DFT results

Rh2O3(III) was studied in r²SCAN, where its ΔEf equals -0.91 eV/atom. Measurements on Rh2O3 (phase not stated) find a formation enthalpy of -383 kJ/mol (298 K).

Within r2SCANh, La4Ti3O12 [P31c] is found to have a magnetic moment of 0.00 Bohr magnetons per atom.

Mg3Bi2 [P42/nmc] was studied in r²SCAN, where its cell volume per atom equals 31.3 Å³/atom.

Within r2SCAN+rVV10, HgAsO3 [P-31m] is found to have an incompressibility of 106 GPa.

Within Boltzmann equation in PET-MAD, on a structure that the potential relaxed and DFT didn't, Li5BaYCdBi2Sb2 [P3m1] (temperature: 300) is found to have a directionally averaged lattice contribution to the thermal conductivity at 300 K (MLFF + BTE) of 0.87 W/mK, a highest principal lattice thermal conductivity at 300 K from the Peierls–Boltzmann equation with a machine-learned force field of 0.99 W/mK, a lowest directional lattice thermal conductivity at 300 K from the Boltzmann transport equation with a machine-learning interatomic potential of 0.63 W/mK, a max/min LTC anisotropy at 300 K (MLIP-BTE) of 1.56, a κL,avg (300 K, isotopically pure, BTE, MLIP) of 0.88 W/mK and a MLIP-BTE average phonon linewidth normalized by frequency at 300 K of 5.97 %.

Mg2Zn5Al2(Br2Cl)2(OH)14F4 [P-1] was studied in r2SCAN+rVV10, where its ΔEf equals -1.70 eV/atom.

Sr2RhVO6 [I4/m] was studied in r2SCAN+U, where its cell volume per atom equals 11.6 Å³/atom.

CdZnSe2 [P-4m2] was studied in G₀W₀@r2SCAN, before the exciton, where its one-shot GW bandgap before subtracting the exciton binding energy equals 2.04 eV.

Within HSE, Lu2Ti2O7 [C2/m] is found to have a theoretical band-gap energy of 5.61 eV.

chalcopyrite AgGaTe2 was studied in r²SCAN, where its volumetric mass density equals 5.85 g/cm³, its energy relative to competing phases equals -42 meV/atom and its E_coh equals 2.90 eV/atom. In experiments on it, the density is 6.05 g/cm³ (chalcopyrite, X-ray) and the cohesive energy is 2.81 eV per atom (mass spectrometry).

BaSn2Sb2 [R-3m] was studied in HSE (remark: without spin-orbit coupling), where its theoretical band-gap energy equals 0.09 eV.

Ni2O3 [Fddd] was studied in r2SCAN+U, where its ΔEf equals -0.92 eV/atom. In experiments on Ni2O3 (phase not stated), the formation enthalpy is -489.5 kJ/mol.

A (001)-oriented surface of YC [C2/m] was studied in r2SCAN+rVV10, where its electron work function equals 3.80 eV.

BaMg2Bi2 [P-3m1] was studied in r2SCAN+rVV10, where its shear modulus equals 25 GPa and its Young's modulus of elasticity equals 61 GPa.

Within Boltzmann equation in the hybrid HSE06, LaSeS [P21/c] (remark: k-mesh untested) is found to have a max-to-min anisotropy ratio of the phonon thermal conductivity at 300 K from HSE06 BTE calculations of 1.13, a lowest principal lattice thermal conductivity (LTC) at 300 K from an HSE06 phonon BTE calculation of 2.00 W/mK and a directionally averaged HSE06 κL at 300 K of 2.14 W/mK.

Within r2SCAN+U, Mo2O5 [Pmmn] is found to have a magnetic moment of 0.00 Bohr magnetons per atom.